DFT results

formula & space group & functional & magnetic moment per atom [μB per atom] \\
\hline
MnNiSn & F-43m & MS-B86bl & 1.25 \\
intermetallic Co$_{2}$PtNi$_{3}$Al$_{6}$ & P2/m, #10 & PBEsol & 0.09 \\